Simulation summary

second reaction intermediate (IM2) in the aqueous-phase Hf–O scission of the HfO2 model cluster HfF3-OHf(OH)3 by H3PO4, 3 further explicit waters, etchant at 1 mol/L, a path on which the metal first binds the new group; at this point: with the bond whole and a new group other than water on the metal by ωB97M-V/SMD//B3LYP-D4 -> Hf-O Wiberg bond order (bond to the leaving group) 0.46, intrinsic atomic orbital charge on the central Hf 1.87 e, intrinsic atomic orbital charge on the leaving O -0.81 e
second transition state in the aqueous cleavage of the Hf-O bond of Hf(OH)3-OAl(OH)2(H2O) (a cluster model of doped or mixed HfO2) by HF2⁻, 3 further explicit waters, etchant at 1 mol/L, a path on which the metal first binds the new group; at this point: Hf-F forms by ωB97M-V/SMD//B3LYP-D4 -> Hf-O Wiberg bond order (bond to the leaving group) 0.43, Hf-F Wiberg bond order (forming bond) 0.11
transition state in the aqueous cleavage of the Hf-O bond of Hf(OSiH3)2(OH)-OSiH3 (a cluster model of a silicate of Hf) by water, 3 further explicit waters, in pure water, hydrolysis; at this point: Hf-O breaks by ωB97M-V/SMD//B3LYP-D4 -> Hf-O Wiberg bond order (bond to the leaving group) 0.04, intrinsic atomic orbital charge on the central Hf 1.77 e, intrinsic atomic orbital charge on the leaving O -0.89 e